Computed values

[r2SCAN+rVV10] CrGa2S4 (P-3m1) (remark: without LO-TO splitting): highest Γ-point phonon frequency = 379 cm⁻¹
[LDA] CaAuCu (Imm2) (remark: without LO-TO splitting): highest Γ-point phonon frequency = 222 cm⁻¹
[HSE06] AlCu (P6/mmm), -2.4% uniaxial strain along [1-100] (remark: doubtful: differences from other cells or methods may come from unequal k-meshes, smearings or other settings; without LO-TO splitting): highest Γ-point phonon frequency = 348 cm⁻¹
[PBEsol] GaAl5N6 (P31m) (remark: without LO-TO splitting): highest Γ-point phonon frequency = 719 cm⁻¹
[MACE-MPA-0 (machine-learned potential)] TaMo5Rh2 (P-4m2) (remark: without LO-TO splitting): highest Γ-point phonon frequency = 215 cm⁻¹
[r2SCAN] Ga3BN2P2 (P-4m2) (remark: without LO-TO splitting): highest Γ-point phonon frequency = 719 cm⁻¹
[HSE06] AgAlSe2 (P42/m) (remark: without LO-TO splitting): highest Γ-point phonon frequency = 440 cm⁻¹
[r2SCAN] ordered LaNiGe0.5Si0.5 (P-6m2) (remark: without LO-TO splitting): highest Γ-point phonon frequency = 300 cm⁻¹
[PET-MAD-S 1.6 (machine-learned potential)] ordered Mg0.5Hg0.5SiSb2 (I-4) (remark: without LO-TO splitting): highest Γ-point phonon frequency = 336 cm⁻¹
[SevenNet-l3i5 (machine-learned potential)] Ca2CuO2F2 (I4/mmm) (remark: without LO-TO splitting): highest Γ-point phonon frequency = 633 cm⁻¹
[PBEsol] MgSnO3 (C2/m) (remark: without LO-TO splitting): highest Γ-point phonon frequency = 679 cm⁻¹
[r2SCAN] Ga2AlAs3 (P3m1), +3.6% biaxial strain in the (0001) plane, other dimensions held (remark: without LO-TO splitting): highest Γ-point phonon frequency = 363 cm⁻¹
[HSE06] Ti2GeO (R3m) (remark: without LO-TO splitting): highest Γ-point phonon frequency = 493 cm⁻¹
[PET-OMAD-S (machine-learned potential)] Ta2CrIr (P4/mmm) (remark: without LO-TO splitting): highest Γ-point phonon frequency = 277 cm⁻¹
[HSE06] RhNiZn2 (P4/mmm) (remark: without LO-TO splitting): highest Γ-point phonon frequency = 268 cm⁻¹
[PBEsol] CaMg2N2O8 (P-3) (remark: without LO-TO splitting): highest Γ-point phonon frequency = 1079 cm⁻¹
[PBEsol] In3GaN3Sb (R3m) (remark: without LO-TO splitting): highest Γ-point phonon frequency = 599 cm⁻¹
[PET-OMat-S (machine-learned potential)] Ti3NiN (Cmcm), on the lattice of Zr3NiN (remark: without LO-TO splitting): highest Γ-point phonon frequency = 388 cm⁻¹
[PBEsol] LiTiRhPb (F-43m), at 10 GPa (remark: without LO-TO splitting): highest Γ-point phonon frequency = 422 cm⁻¹
[MACE-MPA-0 (machine-learned potential)] TaSiSb (P4/nmm) (remark: without LO-TO splitting): highest Γ-point phonon frequency = 316 cm⁻¹
[GFN1-xTB (tight binding)] ordered AlP0.5As0.5 (P3m1), -1.2% biaxial strain in the (0001) plane (remark: without LO-TO splitting): highest Γ-point phonon frequency = 400 cm⁻¹
[HSE06] Au2Cd3 (P-3m1) (remark: without LO-TO splitting): highest Γ-point phonon frequency = 151 cm⁻¹
[r2SCAN+rVV10] Pb3Bi2Se6 (R-3m) (remark: without LO-TO splitting): highest Γ-point phonon frequency = 171 cm⁻¹
[PBEsol] NaO2Cl (C2/c), +0.5% uniaxial strain along [001] (remark: without LO-TO splitting): highest Γ-point phonon frequency = 835 cm⁻¹
[r2SCAN] CsCl-type PdCu, at 4 GPa (remark: without LO-TO splitting): highest Γ-point phonon frequency = 224 cm⁻¹
[r2SCAN+D3(BJ)] wolframite-type MgMoO4 (P2/c) (remark: without LO-TO splitting): highest Γ-point phonon frequency = 909 cm⁻¹
[PBEsol] SnSi5C6 (P31m) (remark: without LO-TO splitting): highest Γ-point phonon frequency = 861 cm⁻¹
[PBEsol] Pd6AgAu3In2 (Cm) (remark: without LO-TO splitting): highest Γ-point phonon frequency = 199 cm⁻¹
[SevenNet-l3i5 (machine-learned potential)] Fe2Co3Sn (P-3m1), on the lattice of Fe2Co3Ge (remark: without LO-TO splitting): highest Γ-point phonon frequency = 305 cm⁻¹
[PBEsol] ScAl2N3 (P-6m2), +1.5% uniaxial strain along [1-100] (remark: without LO-TO splitting): highest Γ-point phonon frequency = 774 cm⁻¹
[PBEsol] Zr2Ni2Ga (Cmmm) (remark: without LO-TO splitting): highest Γ-point phonon frequency = 262 cm⁻¹
[r2SCAN] Li3Ga (Fm-3m) (remark: without LO-TO splitting): highest Γ-point phonon frequency = 387 cm⁻¹